Task: estimate the hybrid DFT (HSE06) result for Al2In3PSb4 in C2, #5 (-3% (001) biaxial strain).
Answer: V/N 29.3 Å3/atom

Task: estimate the DFT (r2SCAN) result for MgCu4Zr in F-43m, #216.
Answer: V/N 14.3 Å3/atom

Q: What does WC give for AuFe in Pm-3m, #221 (remark: not the ground state; doubtful)?
A: The average v_F is 2.783 10⁵ m/s.

Q: What does DFT (r2SCAN) give for W3TaC2N2 in Cm, #8?
A: The unit cell dimension a is 7.598 angstrom, the cell parameter along the b axis is 2.918 angstrom, the unit cell dimension c is 7.616 angstrom, the ρ is 15.53 g cm⁻³, the mean NN distance is 2.191 angstrom and the ∠(a, c) of the conventional cell is 96.71 deg.